Computed values

According to DFT (r2SCAN), SnZrBa₂O₆ (Fm3̄m) (remark: doubtful: the cell and its end members may not have kept one structure) has an energy of mixing from BaSnO3 and BaZrO3 in the Pm-3m structure of -25.26 meV/atom.